DFT results

YZr2Ga (Cmcm)
functional: DFT-PBEsol
K_0: 80 GPa

In6GaAs2Sb5 (R3m)
functional: PET-OMAD-S (machine-learned potential)
K_0: 45 GPa

In2GaBP4 (Pmm2)
functional: DFT-r2SCAN
K_0: 85 GPa

Co2PtNi9 (P-3m1)
functional: DFT-PBEsol
K_0: 236 GPa

TaWS4 (Pmma)
functional: rVV10
K_0: 58 GPa

Y2Pt2Sn (P4/mbm)
functional: DFT-PBEsol
K_0: 113 GPa

Hf2AsP (R-3m)
functional: MACE-MPA-0 (machine-learned potential)
K_0: 124 GPa

Sr2MgP2 (Cmc21)
functional: DFT-r2SCAN
K_0: 48 GPa

Mn3VCr3Ru (Pmmm)
functional: SevenNet-l3i5 (machine-learned potential)
K_0: 179 GPa

Ag5Cu4 (Fmm2)
functional: PET-OMat-S (machine-learned potential)
K_0: 105 GPa

Y5GaAl4 (P4/mmm)
functional: DFT-PBEsol
K_0: 69 GPa

Ta4IrRuAl6 (P-3m1)
functional: MACE-MPA-0 (machine-learned potential)
K_0: 187 GPa